Computed values

Al3Zr intermetallic (space group I4/mmm, No. 139), freestanding nanowire (growth direction [100], diameter 1.15 nm), D0₂₃-type, 24 atoms per period along the axis, Al18Zr6, T = 300 K, I ∥ wire axis; DFT (r2SCAN) (remark: not checked against measurements; magnetic here, unlike the bulk, perhaps spuriously; functionals differ widely on its moments; another spin state competes); conductance in the ballistic limit 2.81 G₀; ballistic conductance per unit area 0.211 ×10¹⁵ S/m²; ballistic conductance per area normalized to the bulk value 0.484; electrical conductivity normalized to the bulk value for the same constant relaxation time 0.195; relative contribution of the majority spin channel to the total ballistic conductance 53 %
Pt2Al3 intermetallic (space group P-3m1, No. 164), freestanding nanowire (growth direction [10-10], diameter 0.44 nm), 7 atoms per unit cell, composition Al4Pt3, T = 300 K, transport along the wire axis; PBEsol on rescaled r²SCAN geometries (remark: not checked against measurements; partly reconstructed from the ideal cut; gapped, so only thermal carriers conduct and the value is very unsure); conductance in the ballistic limit 0.282 G₀; ballistic conductance per unit area 0.143 ×10¹⁵ S/m²; ballistic conductance per area normalized to the bulk value 0.295; electrical conductivity normalized to the bulk value for the same constant relaxation time 0.134
PtAl2 (space group Fm-3m), free-standing 1.05 nm diameter [110] nanowire, 21 atoms per repeat, as Al14Pt7, 300 K, current along the wire; RPBE on rescaled r²SCAN geometries (remark: not checked against measurements; partly reconstructed from the ideal cut); conductance in the ballistic limit 6.27 G₀; ballistic conductance per unit area 0.549 ×10¹⁵ S/m²; ballistic conductance per area normalized to the bulk value 0.635; electrical conductivity normalized to the bulk value for the same constant relaxation time 0.552
OsSi (osmium silicide) (space group Pm-3m, No. 221), freestanding nanowire (growth direction [111], diameter 0.56 nm), 10 atoms per unit cell, composition Os5Si5, T = 300 K, transport along the wire axis; PBEsol on rescaled r²SCAN geometries (remark: not checked against measurements; partly reconstructed from the ideal cut; its moments gain little, and may vanish with more k-points); conductance in the ballistic limit 2.59 G₀; ballistic conductance per unit area 0.806 ×10¹⁵ S/m²; ballistic conductance per area normalized to the bulk value 1.66; electrical conductivity normalized to the bulk value for the same constant relaxation time 0.353; relative contribution of the majority spin channel to the total ballistic conductance 43 %
Ni2Al3 intermetallic (space group P-3m1, No. 164), freestanding nanowire (growth direction [0001], diameter 0.59 nm), 10 atoms per unit cell, composition Al6Ni4, T = 300 K, transport along the wire axis; DFT (r2SCAN) (remark: not checked against measurements); G_ball (ΔEF = -0.2 eV) 3.34 G₀; G_ball (ΔEF = -0.1 eV) 2.93 G₀; G_ball (ΔEF = +0.1 eV) 0.925 G₀; G_ball (ΔEF = +0.2 eV) 1.24 G₀
Al3Hf (space group I4/mmm), free-standing 0.97 nm diameter [110] nanowire, D022 structure, 24 atoms per repeat, as Al18Hf6, 300 K, current along the wire; DFT (r2SCAN) (remark: not checked against measurements); conductance in the ballistic limit 4.92 G₀; ballistic conductance per unit area 0.518 ×10¹⁵ S/m²; ballistic conductance per area normalized to the bulk value 1.11; electrical conductivity normalized to the bulk value for the same constant relaxation time 0.484
ScAl intermetallic (space group Pm-3m, No. 221), freestanding nanowire (growth direction [100], diameter 1.32 nm), 24 atoms per unit cell, composition Al12Sc12, T = 300 K, transport along the wire axis; RPBE on rescaled r²SCAN geometries (remark: not checked against measurements); conductance in the ballistic limit 7.87 G₀; ballistic conductance per unit area 0.437 ×10¹⁵ S/m²; ballistic conductance per area normalized to the bulk value 1.15; electrical conductivity normalized to the bulk value for the same constant relaxation time 0.744; relative contribution of the majority spin channel to the total ballistic conductance 50 %
Cu2Al3 intermetallic (space group P-3m1, No. 164), freestanding nanowire (growth direction [0001], diameter 0.61 nm), 10 atoms per unit cell, composition Al6Cu4, T = 300 K, transport along the wire axis; RPBE on rescaled r²SCAN geometries (remark: not checked against measurements; partly reconstructed from the ideal cut; gapped, so only thermal carriers conduct and the value is very unsure); conductance in the ballistic limit 0.0741 G₀; ballistic conductance per unit area 0.0190 ×10¹⁵ S/m²; ballistic conductance per area normalized to the bulk value 0.0310; electrical conductivity normalized to the bulk value for the same constant relaxation time 0.0096
TaSi2 (tantalum silicide) (space group P6222, No. 180), freestanding nanowire (growth direction [10-10], diameter 0.45 nm), 9 atoms per unit cell, composition Ta3Si6, T = 300 K, transport along the wire axis; RPBE on rescaled r²SCAN geometries (remark: not checked against measurements; partly reconstructed from the ideal cut); conductance in the ballistic limit 2.00 G₀; ballistic conductance per unit area 0.967 ×10¹⁵ S/m²; ballistic conductance per area normalized to the bulk value 2.74; electrical conductivity normalized to the bulk value for the same constant relaxation time 3.31